compound  symmetry  method  result
ordered Ga0.5Al0.5Sb  P-4m2  PBE  theoretical smallest valence-to-conduction band gap at the same k-point 0.371 eV
Co2Ni  P-3m1  r²SCAN  volume per atom 11 Å3/atom